| Compound | Space group | System | Functional | Result |
|---|---|---|---|---|
| Co3PdNi4 | C2/m | under biaxial strain of +1% in the (100) plane | PBEsol+DMFT | max. long-lived d moment (PM state) 1.350 μ_B; largest equal-time local magnetic moment of any d shell 1.781 μ_B; mass enhancement factor 2.922 |
| ZnCd4S4Se | P1 | -1.5% uniaxial deformation along [010] | sX-LDA | computed band gap 1.72 eV |